Calculated properties

- reaction of adsorbed cyclo[CCH(O)CH2CH2CCHCHCH2] with adsorbed O to adsorbed cyclo[CCH(O)CH2CH2CCHCHCH] and OH on Rh(100): optB88-vdW//rev-vdW-DF2 (remark: the same calculation in rev-vdW-DF2 missed its lab check) activation barrier from the separately adsorbed reactants 1.12 eV
- step Al(CH3)3F* + ZrF3* → Al(CH3)2F* + Zr(CH3)F3* on ZrAl3(110) (D0_23 structure, Al-terminated): rev-vdW-DF2 (remark: this method missed its lab check; the saddle is only one stage's, and another may be higher; DFT didn't follow the whole path) activation barrier from the separately adsorbed reactants 0.39 eV